Simulation summary

formula; system; functional; remark; result
reaction MoHCp(CO)3* → MoH(CO)3* + (Cp)* on Mo(110); -; rev-vdW-DF2; "this method missed its lab check; it probably has a faster way to split; only an estimate, as no saddle converged; further bonds break past the saddle"; "E_a from the adsorbed reactant 2.43 eV; apparent activation energy relative to the gas-phase reactant -3.04 eV"
N–O bond breaking in NO* to yield N* and O* on Si-terminated PtSi(011) (crystal axes b < a < c); -; r2SCAN+rVV10//rev-vdW-DF2; the same calculation in rev-vdW-DF2 missed its lab check; E_a from the adsorbed reactant 0.50 eV
the reaction SiCl2OCH(CH2N(CH3)2)(CH3)* → SiClOCH(CH2N(CH3)2)(CH3)* + Cl* on Ni/Si-terminated NiSi(010) (axes b < a < c); -; RPBE//rev-vdW-DF2; the surface itself rearranges; E_a from the adsorbed reactant 0.47 eV
the reaction IrH(CO)3* → Ir(CO)3* + H* on Ir(111); -; RPBE//rev-vdW-DF2; -; E_a from the adsorbed reactant 0.12 eV
Al(CH3CH(CH2)CH3)Cp* → Al(CH3CH(CH2)CH3)* + Cp* on Al/Ni-terminated NiAl(110) (* = adsorbed); -; rev-vdW-DF2; "this method missed its lab check; the saddle is mainly another motion than the bond's breaking"; E_a from the adsorbed reactant 0.26 eV
dissociation step Mo(HI)(NH)I2(ad) → Mo(NH)I2(ad) + HI(ad) on β-Mo2N(001) with mixed Mo/N termination; -; r2SCAN+rVV10//rev-vdW-DF2; "the same calculation in rev-vdW-DF2 missed its lab check; a bond is so stretched that an adsorbate may be little more than its pieces; the program warned about an electronic state; the path may not begin at the reactant's pose; only an estimate, as no saddle converged"; E_a from the adsorbed reactant 0.16 eV
Rh(111) surface step from RhO(acac)* to Rh(acac)* + O*; acac: acetylacetonate; optB88-vdW//rev-vdW-DF2; the same calculation in rev-vdW-DF2 missed its lab check; E_a from the adsorbed reactant 0.52 eV
the reaction CCHCH(O)CHCCC* → CCHCH(O)CHCC* + C* on Ru(10-11); -; RPBE//rev-vdW-DF2; -; E_a from the adsorbed reactant 1.38 eV